Computed values

1. aqueous [Ce(C<sub>4</sub>H<sub>4</sub>O<sub>6</sub>)(OH)(H<sub>2</sub>O)<sub>4</sub>]⁺ ion, dodecahedral, singlet, ligand bound by 1 alcohol OH and 2 carboxyl O, protonated at alcohol O and coordinated alcohol O; ligand, in any protonation state: L-tartrate: B3LYP-D4/C-PCM with 12 explicit outer waters average Ce–O(carboxyl) bond length 2.334 angstrom, mean Ce–OH bond length (ligand alcohol OH) 2.556 angstrom, mean bond length ⟨Ce–OH⟩ 2.136 angstrom, mean bond length ⟨Ce–O<sub>w</sub>⟩ 2.481 angstrom, number of hydrogen bonds accepted from the solute by outer-shell water molecules 9, total number of HBs accepted from the outer solvating waters 4